a slab of Si0.5Ge0.5(100)-(2×1) with each dimer atom's dangling bond saturated by one H and a further 3.3 O atoms adsorbed per nm² (lateral cell area of 1.23 nm²) was studied in r2SCAN+rVV10 (remark: a rebuilt layer, which a real surface needn't reach; from a provisional projection; one random arrangement of the alloy), where its ICOHP_avg(O–Si) for introduced O bound to 2 Si (the highest of them more than 0.6 Å above that O) equals -8.27 eV and its average O-Si bond order (ICOBI) for added O bonded to 2 Si (at least one of them more than 0.6 Å above the O) equals 0.75.